Calculated properties

When InAs (F-43m) with Zn on 1.56% of the In sites (2.8×10²⁰ cm⁻³) (periodic array of neutral dopants, at the undoped r2SCAN+rVV10 lattice, no spin-orbit coupling) is calculated with TASK on r2SCAN geometries (remark: not checked against measurements), the shift of the valence band edge on doping (aligned at the host's cores) is 0.034 eV, the spectral weight kept by the valence band edge is 99 %, the share of the valence band edge on Zn is 0.9 %, the shift of the conduction band edge on doping (aligned at the host's cores) is 0.030 eV, the spectral weight kept by the conduction band edge is 100 % and the share of the conduction band edge on Zn is 0.6 %. We ran DD-RSH-CAM on the point defect Ti_i in anosovite-type tantalum(V) nitride (remark: this charge state isn't settled) and found that its distance from the Ti atom to its nearest neighbour, N (charge +4) is 2.08 Å, its distance from the Ti atom to its nearest neighbour, N (charge +3) is 2.21 Å and its distance from the Ti atom to its nearest neighbour, N (charge +2) is 2.24 Å. When thermal ALD of RuSi on Ru/Si-terminated CsCl-type RuSi(110) from RuCp2, then SiHCl3, then H2 (doses: 10 Pa for 2 s then 100 Pa for 10 s then 100 Pa for 10 s, with 5 s purges) is calculated with a mean-field microkinetic model on r2SCAN+rVV10//rev-vdW-DF2 (worse than guessing on published processes) (remark: this model missed its lab check; growth from the precursor alone may be false; the model has no sink for the precursor's carbon, so any that stays limits growth; some by-products' volatility is assumed; self-limited growth; the amount may depend on the film's assumed reach), the net Ru growth per cycle (400 °C) is 1.4 atoms/nm² and the net Si growth per cycle (400 °C) is 1.9 atoms/nm². We ran ωB97M-V//ωB97X-D3(BJ) on gaseous RhMeF⁻ (anion of: fluoro(methyl)rhodium) and found that its ground-state spin multiplicity is 3. When the reaction O-[C8H11O2Si]* + Hf(NMe2)4 → O-Hf(NMe2)3* + [C8H11O2Si]NMe2* (Hf(NMe2)4 = tetrakis(dimethylamido)hafnium) at a full inhibitor layer of trimethoxy(phenyl)silane (bound by SiPh(OMe)3 + H* → SiC8H11O2* + CH4O; 2.5 per nm²), less one molecule per cell, on OH-terminated amorphous HfO2 (6.7 OH nm⁻²) (surface cell area 1.19 nm²) is calculated with r2SCAN+rVV10 (remark: not checked against measurements; an unconfirmed saddle; one patch of a glass that a learned potential made; the reference layer relaxed to a lower form), the transition-state energy (relative to the separated reactants) is 0.29 eV and the activation barrier (from the adsorbed state) is 1.26 eV. We ran DD-RSH-CAM on the point defect Y_Be in bromellite (beryllium oxide) (remark: this method missed its lab check) and found that its lowest stable charge is -5 e. When an H atom (of a hydroxyl; nearest O at 0.981 and 2.03 Å; its O has In at 2.20 Å (which has 5 O), In at 2.23 Å (6 O), Zn at 2.31 Å (3 O)) at interstitial H (charge -1; as a hydroxyl; nearest metals Zn at 2.6 Å, In at 2.6 Å, In at 2.7 Å, Ga at 2.8 Å and Ga at 3.1 Å) in amorphous In-Ga-Zn oxide (In:Ga:Zn = 4:2:3) is calculated with DFT-r2SCAN (remark: such values missed their lab check, which had only other elements; a learned potential made the glass; it may ionize in a larger cell; metals trap two of the electrons, and in HSE06 such forms are almost never as stable as charge +1), the quadrupole coupling C_Q of ²H is 0.252 MHz and the field-gradient asymmetry η is 0.04. When the WCl5⁻ + NH2⁺ ion-pair channel of gas-phase WCl5(NH2) under electron impact is calculated with PBE0-D3(BJ)//ωB97X-D3(BJ) (remark: not checked against measurements), the thermochemical threshold energy at 0 K is 10.05 eV.